{"formula": "SrTl₃K₃I₈", "sg": "R3̄m", "xc": "r²SCAN+rVV10", "mean Bader charge (K) [e]": 0.83, "mean Bader charge (Tl) [e]": 0.60, "mean Bader charge (Sr) [e]": 1.54, "mean Bader charge (I) [e]": -0.73}